Simulation summary

We ran r2SCAN on HSE06 geometries on the Be-Ge pair (Be_Al–Ge_Al) in aluminum nitride (charge +1, spin 1/2, about C1 symmetry, nucleus: N with 4 Al at 1.89 to 1.90 Å, 2.89 Å from the atom with the most spin) and found that its quadrupole coupling eQVzz/h of ¹⁴N is 0.26 MHz and its net spin on the atom (in its Voronoi cell) is 0.051 electrons.
We ran PBEsol on HSE06 geometries on a N-on-B antisite defect (N_B) in h-boron nitride (at the measured lattice, charge -1, spin 1/2, about Cs symmetry, nucleus: N with 2 B at 1.38 Å, 2.19 Å from the atom with the most spin) (remark: a lower, rearranged state exists; the sign means little, as η is near 1) and found that its quadrupole coupling eQVzz/h of ¹⁴N is -1.73 MHz.
We ran r2SCAN on HSE06 geometries on the Ge-Li pair (Ge_Ga–Li_Ga) in gallium nitride (charge +1, spin 1, about C1 symmetry, nucleus: N with 3 Ga at 1.94 to 1.95 Å and 1 Li at 2.33 Å, with the most spin) and found that its quadrupole coupling eQVzz/h of ¹⁴N is 3.35 MHz and its net spin on the atom (in its Voronoi cell) is 0.670 electrons.